DFT results

Na incorporated on the Ga sublattice in beta-Ga$_{2}$O$_{3}$ (C2/m) (defect with net charge -2 on a six-coordinate (octahedral) Ga site) was studied in PBEsol, where its d$_{NN}$(Na–O) equals 2.12 angstrom, its radial force constant of the shortest Na–O pair equals 4.4 eV/Å², its Na–O distance (2nd to 3rd nearest O atoms) equals 2.20 angstrom, its k$_{stretch}$(Na–O) for the 2nd–3rd closest O atoms to Na equals 3.0 eV/Å², its distance between Na and its 4th closest O neighbour equals 2.23 angstrom and its spring constant along the line from sodium to the 4th closest oxygen atom equals 2.4 eV/Å². Within HSE06, Na at an interstitial site in alpha-Al$_{2}$O$_{3}$ (charge state +1) is found to have a d(Na–O) for the 6 closest O atoms of 2.03 angstrom, a Na–O bond-stretching stiffness for each of the 6 O atoms closest to Na of 7.3 eV/Å², a d(Na–Al) for the 2 closest Al atoms of 2.21 angstrom and a Na–Al bond-stretching stiffness for each of the 2 Al atoms closest to Na of 7.6 eV/Å². Na on Sn's site in rutile SnO2 (P42/mnm) (charge -3) was studied in r2SCAN, where its d(Na–O) for the 2 closest O atoms equals 2.17 angstrom, its Na–O bond-stretching stiffness for each of the 2 O atoms closest to Na equals 3.6 eV/Å², its Na–O distance (3rd to 6th nearest O atoms) equals 2.23 angstrom and its k$_{stretch}$(Na–O) for the 3rd–6th nearest O equals 2.4 eV/Å². Na on Hf's site in monoclinic HfO2 (P21/c) (charge -3) was studied in PBEsol, where its Na–O distance (4th to 5th nearest O atoms) equals 2.33 angstrom, its k$_{stretch}$(Na–O) for the 4th–5th nearest O equals 0.9 eV/Å², its distance between Na and its 6th closest O neighbour equals 2.36 angstrom, its spring constant along the line from sodium to the 6th closest oxygen atom equals 0.6 eV/Å², its distance between Na and its 7th closest O neighbour equals 2.41 angstrom and its spring constant along the line from sodium to the 7th closest oxygen atom equals 0.3 eV/Å². Na incorporated on the Ga sublattice in Ga1 In1 O4 Zn1 (R3m) (ordered cell, defect charge -2) was studied in HSE06 (remark: its small supercell probably lowers the symmetry), where its d(Na–O) for the 3 closest O atoms equals 2.14 angstrom, its Na–O bond-stretching stiffness for each of the 3 O atoms closest to Na equals 4.2 eV/Å², its distance between Na and its 4th closest O neighbour equals 2.18 angstrom, its spring constant along the line from sodium to the 4th closest oxygen atom equals 3.3 eV/Å², its distance between Na and its 5th closest O neighbour equals 2.26 angstrom and its spring constant along the line from sodium to the 5th closest oxygen atom equals 1.9 eV/Å².